Calculated properties

alpha-cristobalite SiO2 (101) surface carrying 4.9 × 10¹⁴ single silanols/cm², band of the Si-O stretch of OH bonded to Si (mixed with the motion of the slab's own bonds; bend of OH bonded to Si; the higher in wavenumber of 2 such; one mode per cell) at the reacting site after the step O-H* + HfCl4 → O-HfCl3* + HCl, lateral cell size 1.6 nm²
functional: r2SCAN+rVV10
remark: the product may have lower forms
mean bond length ⟨r⟩ of the stretching bonds: 1.619 Å
longitudinal interatomic force constant (Cartesian IFC) of the bond: 27.7 eV/Å²
participation of the named motion in the band: 48 %

clean (2 × 1) Si(001) surface, band of the As-H stretch of AsH2 bonded to Si (2 modes per cell) at the reacting site after the step AsH3(g) → AsH2* + H* (at the two atoms of one dimer (bare Si and bare Si)), lateral cell size 2.4 nm²
functional: PBEsol
remark: the product may have lower forms
mean bond length ⟨r⟩ of the stretching bonds: 1.539 Å

β-Si3N4(0001) with 6.0 NH2/nm² and 6.0 NH/nm², band of the symmetric N-H stretch of hydrogen-bonded NH2 bonded to Si (the lower in wavenumber of 2 such; 2 modes per cell) at the reacting site after the step N-MoF5* + NH3 → N-MoF4(NH2)* + HF (earlier: MoF6 binds at N-H and loses F as HF; one surface proton had also moved), lateral cell size 1.5 nm²
functional: rev-vdW-DF2
remark: the product may have lower forms
mean bond length ⟨r⟩ of the stretching bonds: 1.024 Å

aminated monoclinic HfO2(001), with 3.8 bridging NH2 and 3.8 bridging OH per nm², band of the antisymmetric N-H stretch of NH2 bonded to two Hf (4 modes per cell), lateral cell size 1.1 nm²
functional: PBEsol
mean bond length ⟨r⟩ of the stretching bonds: 1.024 Å

H-covered Ge(001)-2×1, band of the Ge-H stretch of GeH bonded to two Ge (one mode per cell) at the reacting site after the step H* + H* → H2(g) (with both atoms from the first of two neighbouring top atoms that aren't dimerised (GeH-H and GeH-H); each site atom also has an outer H), 2.6 nm² cell
functional: rev-vdW-DF2
remark: the product may have lower forms
mean bond length ⟨r⟩ of the stretching bonds: 1.558 Å